According to PBEsol on r²SCAN+rVV10 geometries, a superlattice of alternating (001) layers of perovskite SrTiO3 and CaTiO3 (3/1 superlattice, fully relaxed, space group Pmc2₁, pseudocubic axes with a ≤ b) (remark: not checked against measurements) has a site-averaged aa component of the Ti Born effective charge tensor of 6.88 e, an average Born effective charge of Ti along the b axis of 6.88 e, an average Born effective charge of Ti along the c axis of 7.07 e, a site-averaged aa component of the O Born effective charge tensor of -3.14 e, an average Born effective charge of O along the b axis of -3.14 e and an average Born effective charge of O along the c axis of -3.19 e.

According to PBEsol on r²SCAN+rVV10 geometries, anatase TiO2 co-doped with 1 In and 1 V on Ti sites per 16 formula units (energetically preferred among sampled configurations, mechanically free, P1 structure, axes a ≤ b of the anatase parent cell) (remark: not checked against measurements) has a site-averaged aa component of the Ti Born effective charge tensor of 6.40 e, an average Born effective charge of Ti along the b axis of 6.27 e, an average Born effective charge of Ti along the c axis of 5.60 e, a site-averaged aa component of the V Born effective charge tensor of 6.81 e, an average Born effective charge of V along the b axis of 6.02 e and an average Born effective charge of V along the c axis of 6.08 e.

According to PBEsol on r²SCAN+rVV10 geometries, a TiO2/GeO2 superlattice (anatase structure, (100) orientation) (2 and 2 cation planes in turn, stress-free, space group Pmna, the ideal anatase cell's axes) (remark: not checked against measurements) has a site-averaged aa component of the Ti Born effective charge tensor of 5.17 e, an average Born effective charge of Ti along the b axis of 6.36 e, an average Born effective charge of Ti along the c axis of 5.46 e, a site-averaged aa component of the Ge Born effective charge tensor of 5.05 e, an average Born effective charge of Ge along the b axis of 4.31 e and an average Born effective charge of Ge along the c axis of 4.18 e.

At the PBEsol on r²SCAN+rVV10 geometries level, (Sr, Zr) co-substituted perovskite CaTiO3 (4 Sr on Ca sites and 4 Zr on Ti sites per 8 formula units) (P1, one SQS, σ_ij = 0, pseudocubic frame with a ≤ b ≤ c) (remark: not checked against measurements) shows a site-averaged aa component of the Ti Born effective charge tensor of 6.27 e, an average Born effective charge of Ti along the b axis of 5.88 e, an average Born effective charge of Ti along the c axis of 5.42 e, a site-averaged aa component of the Zr Born effective charge tensor of 6.03 e, an average Born effective charge of Zr along the b axis of 6.06 e and an average Born effective charge of Zr along the c axis of 5.89 e.

According to PBEsol on r²SCAN+rVV10 geometries, rutile TiO2 with 2 La for Ti and 1 W for Ti in 16 formula units (lowest arrangement found, stress-free, space group P1, the ideal rutile cell's axes a ≤ b) (remark: not checked against measurements; the rutile cell is partly reconstructed; the rutile cell can't hold a distortion that may lower it) has a site-averaged aa component of the Ti Born effective charge tensor of 5.58 e, an average Born effective charge of Ti along the b axis of 5.59 e, an average Born effective charge of Ti along the c axis of 6.28 e, a site-averaged aa component of the W Born effective charge tensor of 7.14 e, an average Born effective charge of W along the b axis of 6.85 e and an average Born effective charge of W along the c axis of 7.42 e.